Formula	Symmetry	Case	Theory	Remark	Result
W	Im-3m	free-standing (100) nanofilm (thickness 3.01 nm), thickness 19 ML, temperature 300 K, current direction [001]	RPBE on rescaled r²SCAN geometries	not checked against measurements	Sharvin conductance per unit width with EF shifted by -0.2 eV 24.5 G₀/nm; Sharvin conductance per unit width with EF shifted by -0.1 eV 25.8 G₀/nm; Sharvin conductance per unit width with EF shifted by +0.1 eV 27.1 G₀/nm; Sharvin conductance per unit width with EF shifted by +0.2 eV 26.6 G₀/nm
Ru	P63/mmc	free-standing (0001) nanofilm (thickness 1.07 nm), slab of 5 atomic layers, ordered H adlayer (7.9 atoms/nm²) on the top surface, 300 K, transport along [11-20]	PBEsol on rescaled r²SCAN geometries	not checked against measurements	ballistic conductance per unit width G/W 21.9 G₀/nm; ballistic conductance per unit cross-sectional area 1.60 ×10¹⁵ S/m²; ballistic conductance per unit area normalised by its bulk value 1.09; conductivity ratio σ/σ_bulk assuming equal, constant relaxation times 0.799; ballistic conductance ratio G/G_clean (same crystallographic direction) 0.885
Al	Fm-3m	free-standing (111) nanofilm (thickness 1.15 nm), slab of 5 atomic layers, ordered N adlayer (7.3 atoms/nm²) on the top surface, 300 K, transport along [1-21]	r²SCAN	not checked against measurements	Sharvin conductance per unit width with EF shifted by -0.2 eV 10.9 G₀/nm; Sharvin conductance per unit width with EF shifted by -0.1 eV 12.5 G₀/nm; Sharvin conductance per unit width with EF shifted by +0.1 eV 12.4 G₀/nm; Sharvin conductance per unit width with EF shifted by +0.2 eV 11.3 G₀/nm
RuAl	Pm-3m	free-standing (110) nanofilm (thickness 0.63 nm), slab of 3 atomic layers, ordered O adlayer (7.9 atoms/nm²) on the top surface, 300 K, transport along [1-10]	r²SCAN	not checked against measurements; magnetic here, unlike the bulk, perhaps spuriously; functionals differ widely on its moments	ballistic conductance per unit width G/W 5.50 G₀/nm; ballistic conductance per unit cross-sectional area 0.673 ×10¹⁵ S/m²; ballistic conductance per unit area normalised by its bulk value 0.495; conductivity ratio σ/σ_bulk assuming equal, constant relaxation times 0.340; majority-spin fraction of the ballistic conductance 36 %; ballistic conductance ratio G/G_clean (same crystallographic direction) 0.784
Co	P63/mmc	free-standing (10-10) nanofilm (thickness 1.06 nm), 10-atomic-layer slab, Co termination on both sides, each cut 0.71 Å above the adjacent layer, 300 K, current ∥ [1-210]	GGA-PBEsol	not checked against measurements	Sharvin conductance per unit width with EF shifted by -0.2 eV 16.9 G₀/nm; Sharvin conductance per unit width with EF shifted by -0.1 eV 16.7 G₀/nm; Sharvin conductance per unit width with EF shifted by +0.1 eV 16.5 G₀/nm; Sharvin conductance per unit width with EF shifted by +0.2 eV 17.3 G₀/nm
CoSi2	Fm-3m	free-standing (111) nanofilm (thickness 0.61 nm), atomic layers: 6, termination: Si on Co (both surfaces), as-cut outer layer spacing: 0.77 Å, adsorbate: N (ordered, top surface), coverage: 8.2 atoms/nm², temperature: 300 K, current direction: [1-21]	PBEsol on rescaled r²SCAN geometries	not checked against measurements	ballistic conductance per unit width G/W 5.35 G₀/nm; ballistic conductance per unit cross-sectional area 0.675 ×10¹⁵ S/m²; ballistic conductance per unit area normalised by its bulk value 0.824; conductivity ratio σ/σ_bulk assuming equal, constant relaxation times 0.432; ballistic conductance ratio G/G_clean (same crystallographic direction) 0.655
CuAl2	I4/mcm	free-standing (110) nanofilm (thickness 0.71 nm), 7 atomic planes, Al termination top and bottom, bulk-truncated d12(Al–Cu) = 0.77 Å, 300 K, I ∥ [001]	r²SCAN	not checked against measurements	ballistic conductance per unit width G/W 8.56 G₀/nm; ballistic conductance per unit cross-sectional area 0.938 ×10¹⁵ S/m²; ballistic conductance per unit area normalised by its bulk value 0.842; conductivity ratio σ/σ_bulk assuming equal, constant relaxation times 0.699
NiAl	Pm-3m	free-standing (110) nanofilm (thickness 1.21 nm), thickness 6 ML, temperature 300 K, current direction [1-10]	RPBE on rescaled r²SCAN geometries	not checked against measurements	ballistic conductance per unit width G/W 13.9 G₀/nm; ballistic conductance per unit cross-sectional area 0.871 ×10¹⁵ S/m²; ballistic conductance per unit area normalised by its bulk value 0.874; conductivity ratio σ/σ_bulk assuming equal, constant relaxation times 0.780
TiAl	P4/mmm	free-standing (001) nanofilm (thickness 1.83 nm), indices of the four-atom cell, 9 atomic layers, both faces Al-terminated, 300 K, current along [100]	r²SCAN	not checked against measurements	ballistic conductance per unit width G/W 15.6 G₀/nm; ballistic conductance per unit cross-sectional area 0.660 ×10¹⁵ S/m²; ballistic conductance per unit area normalised by its bulk value 0.774; conductivity ratio σ/σ_bulk assuming equal, constant relaxation times 0.731
TiN	Fm-3m	free-standing 0.64 nm thick (100) film, 3 atomic layers, with 5.6 O atoms/nm² adsorbed in an ordered layer on the top face, 300 K, current along [001]	PBEsol on rescaled r²SCAN geometries	not checked against measurements; partly reconstructed from the ideal cut	ballistic conductance per unit width G/W 5.94 G₀/nm; ballistic conductance per unit cross-sectional area 0.729 ×10¹⁵ S/m²; ballistic conductance per unit area normalised by its bulk value 0.644; conductivity ratio σ/σ_bulk assuming equal, constant relaxation times 0.498; ballistic conductance ratio G/G_clean (same crystallographic direction) 0.673
PtAl	P213	free-standing (100) nanofilm (thickness 2.93 nm), 24 atomic planes, Al/Pt-terminated top and bottom, each cut 0.92 Å above the next Al/Pt plane, 300 K, J ∥ lower-σ in-plane <100> axis	RPBE on rescaled r²SCAN geometries	not checked against measurements	Sharvin conductance per unit width with EF shifted by -0.2 eV 11.8 G₀/nm; Sharvin conductance per unit width with EF shifted by -0.1 eV 8.63 G₀/nm; Sharvin conductance per unit width with EF shifted by +0.1 eV 6.95 G₀/nm; Sharvin conductance per unit width with EF shifted by +0.2 eV 7.45 G₀/nm
Mo	Im-3m	free-standing 1.12 nm thick (110) film, 5 atomic layers, with 7.1 Cl atoms/nm² adsorbed in an ordered layer on the top face, 300 K, current along [1-1-1]	PBEsol on rescaled r²SCAN geometries	not checked against measurements; the adsorbed atoms are so close that they probably repel and overlap	Sharvin conductance per unit width with EF shifted by -0.2 eV 16.1 G₀/nm; Sharvin conductance per unit width with EF shifted by -0.1 eV 15.1 G₀/nm; Sharvin conductance per unit width with EF shifted by +0.1 eV 16.2 G₀/nm; Sharvin conductance per unit width with EF shifted by +0.2 eV 18.0 G₀/nm
MoP	P-6m2	free-standing (10-10) nanofilm (thickness 1.12 nm), thickness: 8 atomic layers, non-equivalent faces, top termination: P, top-side adsorbate: Cl (ordered, 9.7 atoms/nm²), T = 300 K, J ∥ [0001]	PBEsol + non-self-consistent spin-orbit coupling on rescaled r²SCAN geometries	not checked against measurements; the adsorbed atoms are so close that they probably repel and overlap	Sharvin conductance per unit width with EF shifted by -0.2 eV 9.89 G₀/nm; Sharvin conductance per unit width with EF shifted by -0.1 eV 7.86 G₀/nm; Sharvin conductance per unit width with EF shifted by +0.1 eV 7.42 G₀/nm; Sharvin conductance per unit width with EF shifted by +0.2 eV 8.04 G₀/nm
Rh	Fm-3m	free-standing (111) nanofilm (thickness 1.1 nm), slab of 5 atomic layers, ordered F adlayer (8 atoms/nm²) on the top surface, 300 K, transport along [1-21]	PBEsol on rescaled r²SCAN geometries	not checked against measurements	ballistic conductance per unit width G/W 21.1 G₀/nm; ballistic conductance per unit cross-sectional area 1.50 ×10¹⁵ S/m²; ballistic conductance per unit area normalised by its bulk value 0.647; conductivity ratio σ/σ_bulk assuming equal, constant relaxation times 0.490
NbAs	I41md	free-standing (001) nanofilm (thickness 0.59 nm), 4-atomic-layer asymmetric slab, ordered H adsorption on the Nb-terminated top side at 8.3 × 10¹⁴ atoms/cm², 300 K, conduction along the high-conductance in-plane <100> axis	RPBE on rescaled r²SCAN geometries	not checked against measurements; functionals differ widely on its moments	ballistic conductance per unit width G/W 3.49 G₀/nm; ballistic conductance per unit cross-sectional area 0.455 ×10¹⁵ S/m²; ballistic conductance per unit area normalised by its bulk value 8.51; conductivity ratio σ/σ_bulk assuming equal, constant relaxation times 5.52; majority-spin fraction of the ballistic conductance 52 %; ballistic conductance ratio G/G_clean (same crystallographic direction) 1.26
NbP	I41md	free-standing (112) nanofilm (thickness 0.66 nm), 6 atomic layers thick, inequivalent surfaces, Nb termination on top, current in the [1-10] direction at 300 K	PBEsol on rescaled r²SCAN geometries	not checked against measurements; functionals differ widely on its moments	Sharvin conductance per unit width with EF shifted by -0.2 eV 3.38 G₀/nm; Sharvin conductance per unit width with EF shifted by -0.1 eV 3.48 G₀/nm; Sharvin conductance per unit width with EF shifted by +0.1 eV 4.13 G₀/nm; Sharvin conductance per unit width with EF shifted by +0.2 eV 4.36 G₀/nm
CoSi	P213	free-standing 0.66 nm thick (100) film, 12 atomic layers, both faces Co/Si-terminated and cut 0.87 Å above the next Co/Si layer, with 5.2 N atoms/nm² adsorbed in an ordered layer on the top face, 300 K, current along the less conductive in-plane <100> axis	PBEsol on rescaled r²SCAN geometries	not checked against measurements; functionals differ widely on its moments	Sharvin conductance per unit width with EF shifted by -0.2 eV 1.03 G₀/nm; Sharvin conductance per unit width with EF shifted by -0.1 eV 2.44 G₀/nm; Sharvin conductance per unit width with EF shifted by +0.1 eV 2.21 G₀/nm; Sharvin conductance per unit width with EF shifted by +0.2 eV 2.32 G₀/nm
Ir	Fm-3m	free-standing (110) nanofilm (thickness 0.68 nm), slab of 5 atomic layers, ordered Cl adlayer (9.5 atoms/nm²) on the top surface, 300 K, transport along [001]	PBEsol on rescaled r²SCAN geometries	not checked against measurements; functionals differ widely on its moments; the adsorbed atoms are so close that they probably repel and overlap	Sharvin conductance per unit width with EF shifted by -0.2 eV 9.81 G₀/nm; Sharvin conductance per unit width with EF shifted by -0.1 eV 10.9 G₀/nm; Sharvin conductance per unit width with EF shifted by +0.1 eV 9.85 G₀/nm; Sharvin conductance per unit width with EF shifted by +0.2 eV 9.70 G₀/nm
Au	Fm-3m	free-standing 0.24 nm thick (111) film, 1 atomic layer, 300 K, current along [1-21]	PBEsol + non-self-consistent spin-orbit coupling on rescaled r²SCAN geometries	not checked against measurements	ballistic conductance per unit width G/W 2.90 G₀/nm; ballistic conductance per unit cross-sectional area 0.952 ×10¹⁵ S/m²; ballistic conductance per unit area normalised by its bulk value 1.08; conductivity ratio σ/σ_bulk assuming equal, constant relaxation times 1.31
WSi2	I4/mmm	free-standing (101) nanofilm (thickness 2.97 nm), 30 atomic planes, Si termination top and bottom, bulk-truncated d12(Si–W) = 0.99 Å, 300 K, I ∥ [010]	r²SCAN	not checked against measurements	Sharvin conductance per unit width with EF shifted by -0.2 eV 13.8 G₀/nm; Sharvin conductance per unit width with EF shifted by -0.1 eV 11.8 G₀/nm; Sharvin conductance per unit width with EF shifted by +0.1 eV 8.93 G₀/nm; Sharvin conductance per unit width with EF shifted by +0.2 eV 7.65 G₀/nm
Cu	Fm-3m	free-standing 0.54 nm thick (100) film, 3 atomic layers, 300 K, current along [001]	PBEsol on rescaled r²SCAN geometries	not checked against measurements	Sharvin conductance per unit width with EF shifted by -0.2 eV 8.31 G₀/nm; Sharvin conductance per unit width with EF shifted by -0.1 eV 8.26 G₀/nm; Sharvin conductance per unit width with EF shifted by +0.1 eV 8.42 G₀/nm; Sharvin conductance per unit width with EF shifted by +0.2 eV 8.49 G₀/nm
CoAl	Pm-3m	free-standing (100) nanofilm (thickness 1.84 nm), thickness 13 atomic layers, two Al-terminated surfaces, T = 300 K, I ∥ [010]	RPBE on rescaled PBEsol geometries	not checked against measurements	ballistic conductance per unit width G/W 12.6 G₀/nm; ballistic conductance per unit cross-sectional area 0.523 ×10¹⁵ S/m²; ballistic conductance per unit area normalised by its bulk value 1.12; conductivity ratio σ/σ_bulk assuming equal, constant relaxation times 1.18; majority-spin fraction of the ballistic conductance 73 %
MoSi2	I4/mmm	free-standing (001) nanofilm (thickness 1.17 nm), atomic layers: 9, termination: Si on Mo (both surfaces), as-cut outer layer spacing: 1.29 Å, adsorbate: F (ordered, top surface), coverage: 9.7 atoms/nm², temperature: 300 K, current direction: [010]	r²SCAN	not checked against measurements	ballistic conductance per unit width G/W 5.27 G₀/nm; ballistic conductance per unit cross-sectional area 0.348 ×10¹⁵ S/m²; ballistic conductance per unit area normalised by its bulk value 3.21; conductivity ratio σ/σ_bulk assuming equal, constant relaxation times 2.45; ballistic conductance ratio G/G_clean (same crystallographic direction) 1.55
Ta	Im-3m	free-standing 0.67 nm thick (111) film, 7 atomic layers, 300 K, current along [10-1]	PBEsol + non-self-consistent spin-orbit coupling on rescaled r²SCAN geometries	not checked against measurements; functionals differ widely on its moments	ballistic conductance per unit width G/W 5.60 G₀/nm; ballistic conductance per unit cross-sectional area 0.654 ×10¹⁵ S/m²; ballistic conductance per unit area normalised by its bulk value 0.363; conductivity ratio σ/σ_bulk assuming equal, constant relaxation times 0.161
RhAl	Pm-3m	free-standing (111) nanofilm (thickness 1.8 nm), thickness 21 atomic layers, two Al-terminated surfaces, T = 300 K, I ∥ [10-1]	PBEsol on rescaled r²SCAN geometries	not checked against measurements	Sharvin conductance per unit width with EF shifted by -0.2 eV 10.0 G₀/nm; Sharvin conductance per unit width with EF shifted by -0.1 eV 10.4 G₀/nm; Sharvin conductance per unit width with EF shifted by +0.1 eV 10.2 G₀/nm; Sharvin conductance per unit width with EF shifted by +0.2 eV 9.07 G₀/nm
NiSi2	Fm-3m	free-standing 1.55 nm thick (111) film, 15 atomic layers, both faces Si-terminated and cut 0.78 Å above the next Ni layer, 300 K, current along [1-21]	PBEsol on rescaled r²SCAN geometries	not checked against measurements	ballistic conductance per unit width G/W 10.2 G₀/nm; ballistic conductance per unit cross-sectional area 0.505 ×10¹⁵ S/m²; ballistic conductance per unit area normalised by its bulk value 0.831; conductivity ratio σ/σ_bulk assuming equal, constant relaxation times 0.735
Os	P63/mmc	free-standing (10-10) nanofilm (thickness 3.09 nm), 26-atomic-layer slab, Os termination on both sides, each cut 0.79 Å above the adjacent layer, 300 K, current ∥ [1-210]	PBEsol on rescaled r²SCAN geometries	not checked against measurements; functionals differ widely on its moments	Sharvin conductance per unit width with EF shifted by -0.2 eV 43.4 G₀/nm; Sharvin conductance per unit width with EF shifted by -0.1 eV 45.1 G₀/nm; Sharvin conductance per unit width with EF shifted by +0.1 eV 45.0 G₀/nm; Sharvin conductance per unit width with EF shifted by +0.2 eV 45.4 G₀/nm
IrAl	Pm-3m	free-standing (110) nanofilm (thickness 0.64 nm), slab of 3 atomic layers, ordered O adlayer (7.9 atoms/nm²) on the top surface, 300 K, transport along [001]	PBEsol on rescaled r²SCAN geometries	not checked against measurements	Sharvin conductance per unit width with EF shifted by -0.2 eV 6.82 G₀/nm; Sharvin conductance per unit width with EF shifted by -0.1 eV 7.27 G₀/nm; Sharvin conductance per unit width with EF shifted by +0.1 eV 7.31 G₀/nm; Sharvin conductance per unit width with EF shifted by +0.2 eV 7.30 G₀/nm
RuSi	Pm-3m	free-standing (111) nanofilm (thickness 1.09 nm), thickness 13 atomic layers, two Si-terminated surfaces, T = 300 K, I ∥ [1-21]	PBEsol + non-self-consistent spin-orbit coupling on rescaled r²SCAN geometries	not checked against measurements	Sharvin conductance per unit width with EF shifted by -0.2 eV 8.40 G₀/nm; Sharvin conductance per unit width with EF shifted by -0.1 eV 7.52 G₀/nm; Sharvin conductance per unit width with EF shifted by +0.1 eV 6.26 G₀/nm; Sharvin conductance per unit width with EF shifted by +0.2 eV 6.11 G₀/nm
Nb	Im-3m	free-standing (110) nanofilm (thickness 0.47 nm), thickness 2 ML, temperature 300 K, current direction [1-1-1]	PBEsol + non-self-consistent spin-orbit coupling on rescaled r²SCAN geometries	not checked against measurements	Sharvin conductance per unit width with EF shifted by -0.2 eV 9.43 G₀/nm; Sharvin conductance per unit width with EF shifted by -0.1 eV 10.2 G₀/nm; Sharvin conductance per unit width with EF shifted by +0.1 eV 9.85 G₀/nm; Sharvin conductance per unit width with EF shifted by +0.2 eV 9.84 G₀/nm
Al3Sc	Pm-3m	free-standing (111) nanofilm (thickness 1.18 nm), slab of 5 atomic layers, ordered Cl adlayer (3.5 atoms/nm²) on the top surface, 300 K, transport along [10-1]	RPBE on rescaled r²SCAN geometries	not checked against measurements	Sharvin conductance per unit width with EF shifted by -0.2 eV 5.32 G₀/nm; Sharvin conductance per unit width with EF shifted by -0.1 eV 4.43 G₀/nm; Sharvin conductance per unit width with EF shifted by +0.1 eV 4.03 G₀/nm; Sharvin conductance per unit width with EF shifted by +0.2 eV 4.05 G₀/nm
Ru2Si	Pnma	free-standing (001) nanofilm (thickness 0.62 nm), 10 atomic planes, Si termination top and bottom, bulk-truncated d12(Si–Ru) = 0.24 Å, 300 K, I ∥ [010]	PBEsol on rescaled r²SCAN geometries	not checked against measurements	ballistic conductance per unit width G/W 5.11 G₀/nm; ballistic conductance per unit cross-sectional area 0.645 ×10¹⁵ S/m²; ballistic conductance per unit area normalised by its bulk value 0.859; conductivity ratio σ/σ_bulk assuming equal, constant relaxation times 0.709